DFT results

* orthorhombic O8 Sn1 Ti2 Zr1 (Imm2): SevenNet-0 (machine-learned potential) volume 11.9 Å³ per atom